Formula, Symmetry, Functional, Result
ErCo6Ge6, "P6/mmm, #191", r2SCAN, "plasma energy ħω_p 2.23 eV; root-mean-square Fermi velocity 3.38 ×10⁵ m/s; ρ0λ product 35.8 ×10⁻¹⁶ Ω m²; ωp,min 1.72 eV; max. plasma freq. 2.99 eV; product of bulk resistivity and mean free path (ρ0λ) along the optimal axis 20.8 ×10⁻¹⁶ Ω m²"
YRh8P2, "C2/m, #12", r2SCAN, "plasma energy ħω_p 3.45 eV; root-mean-square Fermi velocity 3.22 ×10⁵ m/s; ρ0λ product 14.7 ×10⁻¹⁶ Ω m²; ωp,min 2.45 eV; max. plasma freq. 3.90 eV; product of bulk resistivity and mean free path (ρ0λ) along the optimal axis 11.9 ×10⁻¹⁶ Ω m²"
Pd7In, "I4/mmm, #139", r2SCAN, "plasma energy ħω_p 4.80 eV; root-mean-square Fermi velocity 3.23 ×10⁵ m/s; ρ0λ product 9.26 ×10⁻¹⁶ Ω m²; ωp,min 3.81 eV; max. plasma freq. 5.23 eV; product of bulk resistivity and mean free path (ρ0λ) along the optimal axis 8.01 ×10⁻¹⁶ Ω m²"
Sr2Pd3ZnGa4, "P-4m2, #115", r2SCAN, "plasma energy ħω_p 4.88 eV; root-mean-square Fermi velocity 6.44 ×10⁵ m/s; ρ0λ product 13.8 ×10⁻¹⁶ Ω m²; ωp,min 3.63 eV; max. plasma freq. 5.40 eV; product of bulk resistivity and mean free path (ρ0λ) along the optimal axis 11.0 ×10⁻¹⁶ Ω m²"
Sc4Rh12P, Im-3m, r2SCAN, plasma energy ħω_p 4.16 eV; root-mean-square Fermi velocity 3.30 ×10⁵ m/s; ρ0λ product 10.6 ×10⁻¹⁶ Ω m²
Fe4Rh5Pd2, "C2/m, #12", r2SCAN, "plasma energy ħω_p 4.51 eV; root-mean-square Fermi velocity 4.20 ×10⁵ m/s; ρ0λ product 13.8 ×10⁻¹⁶ Ω m²; ωp,min 4.31 eV; max. plasma freq. 4.67 eV; product of bulk resistivity and mean free path (ρ0λ) along the optimal axis 12.8 ×10⁻¹⁶ Ω m²"
TbCu2Ge2, "I4/mmm, #139", r2SCAN, "plasma energy ħω_p 4.88 eV; root-mean-square Fermi velocity 8.05 ×10⁵ m/s; ρ0λ product 17.3 ×10⁻¹⁶ Ω m²; ωp,min 4.71 eV; max. plasma freq. 4.97 eV; product of bulk resistivity and mean free path (ρ0λ) along the optimal axis 16.0 ×10⁻¹⁶ Ω m²"
CaPdPtIn2, "P4/nmm, #129", r2SCAN, "plasma energy ħω_p 4.23 eV; root-mean-square Fermi velocity 5.75 ×10⁵ m/s; ρ0λ product 17.3 ×10⁻¹⁶ Ω m²; ωp,min 3.70 eV; max. plasma freq. 4.47 eV; product of bulk resistivity and mean free path (ρ0λ) along the optimal axis 15.0 ×10⁻¹⁶ Ω m²"
ordered CaAuIn0.5Ga1.5, "Cm, #8", r2SCAN, "plasma energy ħω_p 4.54 eV; root-mean-square Fermi velocity 7.72 ×10⁵ m/s; ρ0λ product 19.7 ×10⁻¹⁶ Ω m²; ωp,min 3.88 eV; max. plasma freq. 5.22 eV; product of bulk resistivity and mean free path (ρ0λ) along the optimal axis 14.8 ×10⁻¹⁶ Ω m²"
SrPd2Sn2, "C2/m, #12", r2SCAN, "plasma energy ħω_p 4.63 eV; root-mean-square Fermi velocity 7.25 ×10⁵ m/s; ρ0λ product 17.8 ×10⁻¹⁶ Ω m²; ωp,min 4.31 eV; max. plasma freq. 5.00 eV; product of bulk resistivity and mean free path (ρ0λ) along the optimal axis 17.0 ×10⁻¹⁶ Ω m²"
Ti3Pd2Si3, Cmcm, r2SCAN, "plasma energy ħω_p 2.68 eV; root-mean-square Fermi velocity 2.60 ×10⁵ m/s; ρ0λ product 19.3 ×10⁻¹⁶ Ω m²; ωp,min 2.26 eV; max. plasma freq. 3.23 eV; product of bulk resistivity and mean free path (ρ0λ) along the optimal axis 14.3 ×10⁻¹⁶ Ω m²"
Sc6CoRh5, "Cmmm, #65", r2SCAN, "plasma energy ħω_p 3.47 eV; root-mean-square Fermi velocity 5.38 ×10⁵ m/s; ρ0λ product 23.8 ×10⁻¹⁶ Ω m²; ωp,min 3.41 eV; max. plasma freq. 3.57 eV; product of bulk resistivity and mean free path (ρ0λ) along the optimal axis 23.0 ×10⁻¹⁶ Ω m²"
Pt2InGe2, C2/m, r2SCAN, "plasma energy ħω_p 4.85 eV; root-mean-square Fermi velocity 8.57 ×10⁵ m/s; ρ0λ product 18.5 ×10⁻¹⁶ Ω m²; ωp,min 4.45 eV; max. plasma freq. 5.17 eV; product of bulk resistivity and mean free path (ρ0λ) along the optimal axis 16.3 ×10⁻¹⁶ Ω m²"
Ca5MgIn4, "P4/mmm, #123", r2SCAN, "plasma energy ħω_p 5.11 eV; root-mean-square Fermi velocity 7.72 ×10⁵ m/s; ρ0λ product 15.4 ×10⁻¹⁶ Ω m²; ωp,min 4.32 eV; max. plasma freq. 5.46 eV; product of bulk resistivity and mean free path (ρ0λ) along the optimal axis 13.9 ×10⁻¹⁶ Ω m²"
TaVMoRu, "P4mm, #99", r2SCAN, "plasma energy ħω_p 4.06 eV; root-mean-square Fermi velocity 5.21 ×10⁵ m/s; ρ0λ product 16.9 ×10⁻¹⁶ Ω m²; ωp,min 3.90 eV; max. plasma freq. 4.14 eV; product of bulk resistivity and mean free path (ρ0λ) along the optimal axis 16.9 ×10⁻¹⁶ Ω m²"
NbRuPd2, "P4/mmm, #123", r2SCAN, "plasma energy ħω_p 4.61 eV; root-mean-square Fermi velocity 3.74 ×10⁵ m/s; ρ0λ product 10.2 ×10⁻¹⁶ Ω m²; ωp,min 3.98 eV; max. plasma freq. 5.66 eV; product of bulk resistivity and mean free path (ρ0λ) along the optimal axis 6.28 ×10⁻¹⁶ Ω m²"